the rupture of the Si–N linkage of Si(NH$_2$)$_2$(OH)-N(SiH$_3$)$_2$, a molecular model of silicon nitride, by HF together with H$_3$PO$_4$ in aqueous medium (1 M pre-complexed etchant, +3 explicit H2O, associative route) was studied in ωB97M-V/C-PCM//B3LYP-D4 (remark: this method missed its lab check), where its Gibbs free energy of the Si–N-cleavage TS7 relative to the free reactants at 25 °C equals -31.1 kJ/mol and its Gibbs free energy of the product complex relative to the separated reactants at 25 °C equals -87.0 kJ/mol.